Simulation summary

r2SCAN+DMFT at 600 K with a fixed double counting, paramagnetic, from the conductivity under 0.5 eV predicts that Fe6CoSi (space group P4/mmm) has a ħω_p (DMFT, σ(ω) integrated from 0 to 0.5 eV) of 4.55 eV.
r2SCAN+DMFT at 600 K with no U on the anions, paramagnetic, from the conductivity under 0.5 eV predicts that ordered Hf0.75Ti0.25N (space group #166) has a ħω_p (DMFT, σ(ω) integrated from 0 to 0.5 eV) of 8.00 eV.
r2SCAN+DMFT at 600 K with no U on the anions, paramagnetic, from the conductivity under 0.5 eV predicts that Ti5N4 (space group I4/m) (double counting: following, bands: r2scan, kelvin: 600, wavelength: 633) has a ħω_p (DMFT, σ(ω) integrated from 0 to 0.5 eV) of 4.46 eV.
r2SCAN+DMFT at 600 K with no U on the anions, paramagnetic, from the conductivity under 0.5 eV predicts that ScTi2N3 (space group #71) has a ħω_p (DMFT, σ(ω) integrated from 0 to 0.5 eV) of 5.95 eV.
r2SCAN+DMFT at 600 K with no U on the anions, paramagnetic, from the conductivity under 0.5 eV gives 6H-BaRuO3 (space group #194) a ħω_p (DMFT, σ(ω) integrated from 0 to 0.5 eV) of 3.08 eV.
r2SCAN+DMFT at 600 K with a fixed double counting, paramagnetic, from the conductivity under 0.5 eV gives MnAu (space group #123) (double counting: fixed, kelvin: 600, wavelength: 633) a ħω_p (DMFT, σ(ω) integrated from 0 to 0.5 eV) of 4.42 eV.
r2SCAN+DMFT at 600 K with a fixed double counting, paramagnetic, from the conductivity under 0.5 eV predicts that Mn3FeCo4 (space group P4/mmm) has a ħω_p (DMFT, σ(ω) integrated from 0 to 0.5 eV) of 4.60 eV.
r2SCAN+DMFT at 600 K with a fixed double counting, paramagnetic, from the conductivity under 0.5 eV gives Mn5Co3 (space group Cmmm) a ħω_p (DMFT, σ(ω) integrated from 0 to 0.5 eV) of 4.58 eV.
r2SCAN+DMFT at 600 K with a fixed double counting, paramagnetic, from the conductivity under 0.5 eV gives Zr3Mn4Ge4 (space group #71) a ħω_p (DMFT, σ(ω) integrated from 0 to 0.5 eV) of 3.26 eV.
r2SCAN+DMFT at 600 K with a fixed double counting, paramagnetic, from the conductivity under 0.5 eV gives HfMn3 (space group #156) a ħω_p (DMFT, σ(ω) integrated from 0 to 0.5 eV) of 4.07 eV.
r2SCAN+DMFT at 600 K with a fixed double counting, paramagnetic, from the conductivity under 0.5 eV gives Ta2Fe3Be (space group R-3m) a ħω_p (DMFT, σ(ω) integrated from 0 to 0.5 eV) of 4.58 eV.
r2SCAN+DMFT at 600 K with a fixed double counting and no 4f levels on trivalent Ce, paramagnetic, from the conductivity under 0.5 eV gives CeFe2Ga8 (space group #55) a ħω_p (DMFT, σ(ω) integrated from 0 to 0.5 eV) of 3.12 eV.